Task: estimate the r²SCAN+rVV10 result for Ti_3 on Si(111):CH$_{3}$, one CH$_{3}$ per outermost Si atom (remark: this method missed its lab check; reactions weren't searched for, so a lower one may exist).
Answer: energy difference E(surface bonds broken) − E(lowest intact form) -5.40 eV